{"compound": "gaseous GeCl2(C2H4)", "system": "name: dichloro(ethylene)germanium", "method": "ωB97M-V without VV10//ωB97X-D3(BJ)", "remark": "not checked against measurements", "mean static electronic polarizability [Å³]": 13.3}
{"compound": "gaseous HfF2", "system": "name: hafnium difluoride", "method": "ωB97M-V without VV10//ωB97X-D3(BJ)", "remark": "not checked against measurements; the spin-orbit correction may lower a closed shell slightly too much", "mean static electronic polarizability [Å³]": 9.96}
{"compound": "gaseous GeMe3(NHMe)", "system": "name: trimethyl(methylamino)germane", "method": "ωB97M-V without VV10//ωB97X-D3(BJ)", "remark": "not checked against measurements", "mean static electronic polarizability [Å³]": 13.5}
{"compound": "gaseous V(SiH3)Cl3", "system": "name: trichloro(silyl)vanadium", "method": "ωB97M-V without VV10//ωB97X-D3(BJ)", "remark": "not checked against measurements", "mean static electronic polarizability [Å³]": 17.0}
{"compound": "gaseous TaCl2(NH2)", "system": "name: amidodichlorotantalum", "method": "ωB97M-V without VV10//ωB97X-D3(BJ)", "remark": "not checked against measurements; a ground state's spin is unsure; spin-contaminated", "mean static electronic polarizability [Å³]": 12.7}
{"compound": "gaseous SiH2(NCMe)", "system": "name: (acetonitrile)dihydridosilicon", "method": "ωB97M-V without VV10//ωB97X-D3(BJ)", "remark": "not checked against measurements", "mean static electronic polarizability [Å³]": 11.4}
{"compound": "gaseous AsF3", "system": "name: arsenic trifluoride", "method": "ωB97M-V without VV10//ωB97X-D3(BJ)", "remark": "not checked against measurements", "mean static electronic polarizability [Å³]": 4.39}
{"compound": "gaseous Mg(thd)2", "system": "name: bis(2,2,6,6-tetramethyl-3,5-heptanedionato)magnesium", "method": "ωB97M-V without VV10//ωB97X-D3(BJ)", "remark": "not checked against measurements", "mean static electronic polarizability [Å³]": 45.3}
{"compound": "gaseous GaMe2(tBu)", "system": "name: (tert-butyl)dimethylgallium", "method": "ωB97M-V without VV10//ωB97X-D3(BJ)", "remark": "not checked against measurements", "mean static electronic polarizability [Å³]": 15.8}
{"compound": "gaseous GeH2(vinyl)", "system": "name: dihydrido(vinyl)germanium", "method": "ωB97M-V without VV10//ωB97X-D3(BJ)", "remark": "not checked against measurements", "mean static electronic polarizability [Å³]": 9.35}
{"compound": "gaseous CdCl2", "system": "name: cadmium dichloride", "method": "ωB97M-V without VV10//ωB97X-D3(BJ)", "remark": "not checked against measurements", "mean static electronic polarizability [Å³]": 8.57}
{"compound": "gaseous LiCl", "system": "name: lithium chloride", "method": "ωB97M-V without VV10//ωB97X-D3(BJ)", "remark": "not checked against measurements", "mean static electronic polarizability [Å³]": 4.05}
{"compound": "gaseous W(NtBu)2(NMe2)", "system": "name: bis(tert-butylimido)(dimethylamido)tungsten", "method": "ωB97M-V without VV10//ωB97X-D3(BJ)", "remark": "not checked against measurements", "mean static electronic polarizability [Å³]": 30.2}
{"compound": "gaseous GeCl2I", "system": "name: dichloroiodogermyl radical", "method": "ωB97M-V without VV10//ωB97X-D3(BJ)", "remark": "not checked against measurements", "mean static electronic polarizability [Å³]": 14.6}
{"compound": "gaseous In(iPr-fmd)2", "system": "name: bis(N,N'-diisopropylformamidinato)indium", "method": "ωB97M-V without VV10//ωB97X-D3(BJ)", "remark": "not checked against measurements", "mean static electronic polarizability [Å³]": 37.4}
{"compound": "gaseous GeH(NH2)2", "system": "name: diamidohydridogermanium", "method": "ωB97M-V without VV10//ωB97X-D3(BJ)", "remark": "not checked against measurements", "mean static electronic polarizability [Å³]": 8.42}
{"compound": "gaseous Se(OMe)2", "system": "name: dimethoxoselenium", "method": "ωB97M-V without VV10//ωB97X-D3(BJ)", "remark": "not checked against measurements", "mean static electronic polarizability [Å³]": 9.49}
{"compound": "gaseous Ru(acac)(CO)", "system": "name: (acetylacetonato)(carbonyl)ruthenium", "method": "ωB97M-V without VV10//ωB97X-D3(BJ)", "remark": "not checked against measurements", "mean static electronic polarizability [Å³]": 18.6}
{"compound": "gaseous Ir(hfac)(CO)", "system": "name: carbonyl(hexafluoroacetylacetonato)iridium", "method": "ωB97M-V without VV10//ωB97X-D3(BJ)", "remark": "not checked against measurements", "mean static electronic polarizability [Å³]": 19.4}
{"compound": "gaseous SnH2Ph", "system": "name: dihydrido(phenyl)tin", "method": "ωB97M-V without VV10//ωB97X-D3(BJ)", "remark": "not checked against measurements", "mean static electronic polarizability [Å³]": 17.5}
{"compound": "gaseous SiF3(dmae)", "system": "name: (2-dimethylaminoethoxy)trifluorosilane", "method": "ωB97M-V without VV10//ωB97X-D3(BJ)", "remark": "not checked against measurements", "mean static electronic polarizability [Å³]": 12.1}
{"compound": "gaseous TaCl4(OPh)", "system": "name: tetrachloro(phenoxo)tantalum", "method": "ωB97M-V without VV10//ωB97X-D3(BJ)", "remark": "not checked against measurements", "mean static electronic polarizability [Å³]": 27.2}
{"compound": "gaseous V(OH)3", "system": "name: trihydroxovanadium", "method": "ωB97M-V without VV10//ωB97X-D3(BJ)", "remark": "not checked against measurements", "mean static electronic polarizability [Å³]": 7.06}
{"compound": "gaseous SiF3(hfac)", "system": "name: trifluoro(hexafluoroacetylacetonato)silane", "method": "ωB97M-V without VV10//ωB97X-D3(BJ)", "remark": "not checked against measurements", "mean static electronic polarizability [Å³]": 14.0}